DFT results

CaSe$_2$O$_5$ (space group #60) / r2SCAN meta-GGA / phonon free energy F$_{ph}$(50 K) 64 meV per atom / phonon free energy F$_{ph}$(100 K) 61 meV per atom / phonon free energy F$_{ph}$(200 K) 48 meV per atom / phonon free energy F$_{ph}$(298 K) 27 meV per atom / phonon free energy F$_{ph}$(600 K) -74 meV per atom / phonon free energy F$_{ph}$(1000 K) -262 meV per atom